Calculations on TlGaF6 (R-3) with r2SCAN yield a mass per unit volume of 6.048 g/cm^3, a mean NN distance of 1.926 Å, an a-axis lattice constant of 5.109 Å, a cell parameter along the c axis of 14.14 Å and a mean distance d_avg of the 6 nearest atoms from the Tl site of 2.172 Å.

With r2SCAN, we obtain for LaAuIn5 (P4/mmm) a mass per unit volume of 8.432 g/cm^3, a mean NN distance of 3.002 Å, an a-axis lattice constant of 4.847 Å, a cell parameter along the c axis of 7.628 Å and a mean distance d_avg of the 8 nearest atoms from the Au site of 2.876 Å.

Calculations on HfTaNb7 (Cm) with r2SCAN yield a mass per unit volume of 10.10 g/cm^3, a mean NN distance of 2.822 Å, an a-axis lattice constant of 13.73 Å, a lattice parameter b of 4.713 Å, a cell parameter along the c axis of 5.519 Å and a ∠(a, c) of the conventional cell of 111.7 deg.

Calculations on Mg3HfZr2Ir3Al3 (Imm2) with HSE06 yield a mass per unit volume of 9.233 g/cm^3, a mean NN distance of 2.763 Å, an a-axis lattice constant of 4.523 Å, a lattice parameter b of 13.57 Å, a cell parameter along the c axis of 6.397 Å and a mean Zr–neighbor distance (8 nearest neighbors) of 2.771 Å.